Simulation summary

| crystal | space group | system | theory | distance from P to its nearest atom (in the bulk, charge +1) [Å] | Löwdin charge of P (in the bulk, charge +1) [e] |
|---|---|---|---|---|---|
| silicon carbide (SiC) | P6₃mc, no. 186 | P substituting for Si at the C-core vacancy-type Frank partial dislocation, 4H polytype, Burgers vector 1/4[0001], line along ⟨11-20⟩, fault plane (0001), lowest core structure found, one defect per 12.3 Å of line | DFT-r2SCAN | 1.82 | 1.30 |